{"compound": "Rh3Pt5", "space_group": "I4/mmm", "method": "PET-OMAD-S (machine-learned potential)", "E_form [eV atom⁻¹]": -0.02}
{"compound": "MoS2Te2W", "space_group": "Pm, No. 6", "system": "two-dimensional structure, 1 monolayer", "method": "TASK", "computed VBM–CBM gap [eV]": 1.25}
{"compound": "AgBSe2", "space_group": "I-42d, No. 122", "system": "(110) facet, 10.0 Å thick", "method": "r2SCAN+D3(BJ)-ATM", "computed direct band gap [eV]": 1.941}
{"compound": "GaInSSe", "space_group": "Pmn21, No. 31", "system": "(100) facet, 11.7 Å thick", "method": "HSEsol", "electron affinity (EA) [eV]": 4.33}
{"compound": "rock-salt SSc", "system": "Zn substituting for Sc (ZnSc), doped with 12.5% zinc", "method": "DFT (LDA)", "DOS near EF (about ±0.4 eV) [states/eV per atom]": 0.558}
{"compound": "AlAsGa2P2", "space_group": "P3m1, No. 156", "method": "DFT (LDA)", "computed largest eigenvalue gap in the neighborhood of the Fermi level [eV]": 1.184, "computed E_gap (HOMO-LUMO) [eV]": 1.184}
{"compound": "TaCu2Zn3", "space_group": "P4/mmm", "system": "neutral Zn vacancy (14-fold site), 24-atom cell, from the pure elements", "method": "hybrid DFT (HSE06)", "remark": "doubtful: it includes the strain energy of another functional's geometry", "E_form [eV]": 1.41}
{"compound": "Ta2WMo2S10", "system": "neutral W-on-Ta antisite (site 1 of 2) in a sheet, 30-atom cell", "method": "mBEEF", "WF [eV]": 6.19}
{"compound": "CsO3Cl", "space_group": "R3m", "system": "(11-20) surface, 12.7 Å film", "method": "r2SCAN+rVV10", "remark": "doubtful: it includes the strain energy of another functional's geometry", "γ_surf [J/m²]": 0.28}
{"compound": "Cd3Zn2SeTe4", "space_group": "I-4m2", "method": "hybrid DFT (HSE06)", "cell volume per atom [A^3/atom]": 31.4}
{"compound": "AsFe2Ni", "space_group": "I4/mmm, No. 139", "method": "PET-OMat-S (machine-learned potential)", "C11 [GPa]": 165.9, "C12 [GPa]": 175.9, "C13 [GPa]": 93.88, "C33 [GPa]": 183.4, "C44 [GPa]": 55.75}
{"compound": "Cu2GaZr", "space_group": "P63/mmc, No. 194", "method": "DFT (LDA)", "DOS near EF (about ±0.2 eV) [states/eV per atom]": 0.454}